Simulation summary

Formula; System; Theory; Remark; Mean Bi-p state energy in the conduction band, E − E_VBM [eV]; Bottom of the Bi p level in the conduction band (above the valence band edge) [eV]; top of the bismuth p level in the conduction band, referenced to the valence band top [eV]; Filling of the conduction-band Bi p level [%]; Share on Bi of the Bi p level in the conduction band [%]
Bi-substituted ZnO (P63mc, Zn-site dopant fraction 6.25%, dopant concentration 2.6×10²¹ cm⁻³); periodically repeated neutral dopants, lattice constants fixed at the undoped r2SCAN values, no SOC; TASK on r2SCAN geometries; not checked against measurements; 4.55; 3.86; 5.51; 0.0; 38